First-principles data

With EAM (force field), we obtain for orthorhombic NiCoTa4 [Cccm, orthorhombic] a bulk modulus of 163 GPa.
With SevenNet-l3i5 (machine-learned potential), we obtain for orthorhombic WYP3 [Cmcm, orthorhombic] (remark: doubtful: it relaxed to a cell whose proportions differ from the given one's by over 8%) a bulk modulus of 79 GPa.